DFT results

Crystal, Symmetry, Theory, E − E(WC-type) [meV/atom]
TaN, P63mc, PET-MAD-S 1.6 (machine-learned potential), 416.2